[RPBE//rev-vdW-DF2] reaction Ti(C2H4)CpCl2* → TiCpCl2* + C2H4* on Al-terminated Al3Ti(110) (remark: this method puts whole depositions too far uphill): ΔE_rxn (species adsorbed separately) = -0.79 eV
[r2SCAN+rVV10//rev-vdW-DF2] MoF5 adsorbed on Mo(321) (remark: the same calculation in rev-vdW-DF2 missed its lab check; some starts fell apart, so it may be short-lived): E_ads (negative if bound) = -5.25 eV, ΔEf (vs. Mo(s), HF(g), H₂(g)) = -6.10 eV
[RPBE//rev-vdW-DF2] CHCHC adsorbed on Co/Si-terminated CoSi(100) (remark: the same calculation in rev-vdW-DF2 missed its lab check): formation energy referenced to gas-phase CH₄ and H₂ = 4.70 eV
[DFT-HSE06] oxygen-vacancy–nitrogen complex near the amorphous SiO₂/amorphous InGaZnO₄ interface (model no. 2), 0.5 Å into the a-InGaZnO₄ from interface 2 (remark: one site in one model; a metastable level; includes a wider rearrangement of the stack; this method missed its lab check): (+2/+1) charge transition level above the VBM of amorphous InGaZnO₄ = 1.61 eV
[r2SCAN+rVV10 with PBEsol's Born charges and ε∞] perovskite BaTiO₃ with 6 Ti replaced by Sn in a supercell of 8 formula units, single-domain crystal at 0 K modeled by one zero-stress SQS, strain held fixed, space group P4mm, pseudocubic lattice constants a ≤ b ≤ c (remark: not checked against measurements): εr along b between E = −1 and +1 MV/cm = 25.1, induced dipole moment per unit volume along b in a 1 MV/cm field = 2.14 μC cm⁻², energy-storage density W at E = 1 MV/cm (E ∥ b) = 1.07 J/cm³
[DFT-r2SCAN] amorphous In-Zn-O with In:Zn = 1:1, Zn atom (bonded to 4 O; 2.46 Å from the defect) at interstitial H (charge +1; as a hydroxyl; nearest metals Zn at 2.5 Å, In at 2.6 Å, In at 2.6 Å, Zn at 2.6 Å and Zn at 2.9 Å) (remark: such values missed their lab check; a learned potential made the glass; includes a lasting rearrangement of the glass): ⁶⁷Zn quadrupole coupling constant (C_Q) = -21.5 MHz, ηQ = 0.88
[r2SCAN + a Boltzmann size-effect model] V2B3 in Cmcm, (110) top surface, current in that plane and perpendicular to [001], single crystal with fully diffuse surfaces (remark: not checked against measurements; its bulk resistivity comes from a calculation that missed its lab check): resistivity at 295 K for a film thickness of 5 nm = 29.9 micro-ohm cm, resistivity at 295 K for a film thickness of 10 nm = 23.3 micro-ohm cm, resistivity at 295 K for a film thickness of 20 nm = 19.8 micro-ohm cm
[TASK on r2SCAN geometries] beta-Ga₂O₃ (C2/m) containing 3.2×10²¹ niobium atoms per cubic centimeter in place of 8.33% of its gallium atoms, r2SCAN cell dimensions of the dopant-free crystal, periodic neutral dopants on 6-coordinate sites with O ligands, local point group m, spin-orbit effects excluded (remark: the same calculation in HSE06 missed its lab check; dopant states pin the Fermi level, so the carrier count is an estimate): a-axis optical mass m*_opt (undoped host, rigid bands, same electron concentration) = 0.338 m_e, m*_opt along b (rigid-band model of the undoped host at the same electron density) = 0.328 m_e, m*_opt ⊥ ab (rigid-band model of the undoped host at the same electron density) = 0.320 m_e
[scalar-relativistic r2SCAN] tellurium–mercury neutral-atom pair in isolation, lowest electronic state found, relative to the separated-atom limit (remark: not checked against measurements): interatomic potential at 2.6 Å = -0.263 eV
[PBE0-D3(BJ)/SMD//B3LYP-D4] HF-facilitated reaction of water with Si(OH)₃-SiH₃ (a silicon cluster model) that breaks the Si–Si bond in aqueous solution, associative pathway, 3 additional explicit waters, etchant concentration 1 mol/L (remark: this method missed its lab check): free energy of the pre-reaction complex with respect to the isolated reactants at 25 °C = 17.3 kJ/mol, ΔG of the adduct intermediate with respect to the separate reactants at 25 °C = 69.8 kJ/mol, G(TS2) − G(separated reactants) for Si–Si breaking with 5 H transfers at 25 °C = 101.9 kJ/mol, G(product complex) − G(separated reactants) at 25 °C = -74.9 kJ/mol
[RPBE on rescaled rev-vdW-DF2 geometries] P in place of one Ti atom 1.3 Å below the Si-terminated C49-TiSi2(021) surface, axes a < c < b, P relaxes off the site (remark: the same calculation in rev-vdW-DF2 missed its lab check on pure metals; the real surface would probably be partly covered by its own adatoms; metastable, as the impurity lies lower away from the site): substitution energy of P for Ti (P referenced to gas-phase PH₃ minus 3/2 H₂, Ti to solid Ti) = 2.40 eV
[ωB97M-V without VV10//ωB97X-D3(BJ)] gaseous InMe(PH3), name: methyl(phosphine)indium: dipole moment μ = 1.72 D